First-principles data

cubic Na6TeSeH2 (space group Fm-3m) by r²SCAN -> hole effective mass mh* harmonically averaged over directions 0.995 m_e, polycrystalline shear modulus in the Voigt-Reuss-Hill approximation 21.96 GPa, Young's modulus (Voigt–Reuss–Hill average) 52.04 GPa, ω_max(Γ) of the simulation cell 842.0 cm^-1, Na3TeH–Na3SeH mixing energy (Pm-3m endmembers as reference) 7.819 meV per atom, polycrystalline Poisson's ratio ν (Hill average) 0.185
Mg2CdHgSe4 (space group Cm) by GLLB-SC -> hole effective mass mh* harmonically averaged over directions 0.452 m_e
trigonal CsCaInBr6 (space group P312) by r2SCAN+D4 (remark: doubtful) -> hole effective mass mh* harmonically averaged over directions 4.331 m_e
tetragonal FrCs2NbO4 (space group I-42m) by HSE06 (remark: doubtful) -> hole effective mass mh* harmonically averaged over directions 3.931 m_e
tetragonal MgBeSi2P4 (space group I-4) by HSE06 -> hole effective mass mh* harmonically averaged over directions 0.395 m_e
Mg4As7P (space group P1) by HSE06 (remark: doubtful) -> hole effective mass mh* harmonically averaged over directions 0.839 m_e
monoclinic ordered SnS0.25Se1.75 (space group Cm) by PBEsol (remark: doubtful) -> hole effective mass mh* harmonically averaged over directions 0.934 m_e
monoclinic GaAl2PSb2 (space group Cm) by LDA -> hole effective mass mh* harmonically averaged over directions 0.160 m_e
monoclinic KLaHfZrO6 (space group Cm) by r²SCAN -> hole effective mass mh* harmonically averaged over directions 2.217 m_e
tetragonal Y2VAsO8 (space group I-4) by HSE06 (remark: doubtful) -> hole effective mass mh* harmonically averaged over directions 2.773 m_e
orthorhombic CsPb2Cl5 (space group Immm) by r²SCAN -> hole effective mass mh* harmonically averaged over directions 1.890 m_e
tetragonal Cs2CdGeS4 (space group I-4) by HSE06 -> hole effective mass mh* harmonically averaged over directions 1.624 m_e
monoclinic Sr4NbSb3O14 (space group Cm) by r²SCAN (remark: doubtful) -> hole effective mass mh* harmonically averaged over directions 1.664 m_e
tetragonal Sr2ZnO2I2 (space group I4/mmm) by rVV10 -> hole effective mass mh* harmonically averaged over directions 0.762 m_e, polycrystalline shear modulus in the Voigt-Reuss-Hill approximation 21.94 GPa, Young's modulus (Voigt–Reuss–Hill average) 54.78 GPa, single-crystal elastic constant C11 96.51 GPa, single-crystal elastic constant C12 56.29 GPa
monoclinic PbGeI4 (space group C2/m), isolated sheet, number of layers: 1 by LDA -> hole effective mass mh* harmonically averaged over directions 1.027 m_e
cubic ordered Sr0.75Ca0.25O (space group Pm-3m) by r²SCAN -> hole effective mass mh* harmonically averaged over directions 0.907 m_e, polycrystalline shear modulus in the Voigt-Reuss-Hill approximation 63.84 GPa, Young's modulus (Voigt–Reuss–Hill average) 157.4 GPa, single-crystal elastic constant C11 194.0 GPa, single-crystal elastic constant C12 50.13 GPa, single-crystal elastic constant C44 58.94 GPa
monoclinic SrReO3 (space group C2/m) by PBEsol (remark: doubtful) -> hole effective mass mh* harmonically averaged over directions 2.118 m_e
tetragonal Cs2ReFBr5 (space group I4mm) by PBEsol (remark: not the ground state; doubtful) -> hole effective mass mh* harmonically averaged over directions 2.600 m_e
monoclinic BaAu2SnSe2S2 (space group C2) by mBJ -> hole effective mass mh* harmonically averaged over directions 0.732 m_e
monoclinic Zr2O2TeS (space group Cm) by r2SCAN+D3(BJ) (remark: doubtful: the gap is so narrow that the bands may be inverted) -> hole effective mass mh* harmonically averaged over directions 0.377 m_e
monoclinic Zn3CdHg2O6 (space group Cm) by HSE06 (remark: doubtful) -> hole effective mass mh* harmonically averaged over directions 1.234 m_e
triclinic CrGe2F6 (space group P-1) by rVV10 (remark: doubtful) -> hole effective mass mh* harmonically averaged over directions 5.308 m_e
triclinic ScSe2 (space group P-1) by SCAN+rVV10 -> hole effective mass mh* harmonically averaged over directions 0.442 m_e
triclinic MgGaAlSe3Te (space group P1) by mBJ -> hole effective mass mh* harmonically averaged over directions 1.154 m_e